First-principles data

1. Fe$_{3}$MnNi$_{12}$ (space group P4/mmm, #123): HSE06 E$_{form}$ -0.27 eV atom⁻¹
2. Ba3Sr3Zn2CdIn3 (space group Imm2): r2SCAN+D3(BJ) E$_{form}$ -0.37 eV atom⁻¹
3. GeSi2C2 (space group R3m): rev-vdW-DF2 E$_{form}$ 0.15 eV atom⁻¹
4. V$_{4}$CrNi$_{3}$ (space group P4/mmm, #123): r2SCAN (remark: doubtful: it includes the strain energy of another functional's geometry) E$_{form}$ 0.01 eV atom⁻¹
5. BaBi (space group P6$_{3}$/mmc, #194): PBEsol E$_{form}$ -0.89 eV atom⁻¹
6. TiVO4 (space group I-4m2): LDA (remark: doubtful: it includes the strain energy of another functional's geometry) E$_{form}$ -3.22 eV atom⁻¹
7. Ba$_{4}$PbSeI$_{2}$ (space group P2/m, #10): rSCAN (remark: doubtful: it includes the strain energy of another functional's geometry) E$_{form}$ -1.69 eV atom⁻¹
8. BaGe$_{2}$As$_{2}$ (space group P4$_{2}$mc, #105): LDA (remark: doubtful: it includes the strain energy of another functional's geometry) E$_{form}$ -0.52 eV atom⁻¹